With r²SCAN+rVV10, we obtain for monoclinic H₂KPSe₂ (space group #15) a K0 of 9 GPa.